compound, case, theory, remark, TS bond length of the reacting H–I pair [Å], TS bond length of the reacting Hf–O pair [Å], TS bond length of the reacting O–H pair [Å], TS bond length of the reacting Hf–I pair [Å]
amorphous HfO2 surface with an OH density of 6.7 nm⁻², "reaction O-H* + HfI4 → O-HfI3* + HI at a full inhibitor layer of (dimethylamino)trimethylsilane (bound by SiMe3(NMe2) + H* → SiC3H9* + C2H7N; 2.5 per nm²), less one molecule per cell,, 1.19 nm² supercell", r2SCAN+rVV10, one patch of a glass that a learned potential made, 1.78, 1.93, 1.44, 4.52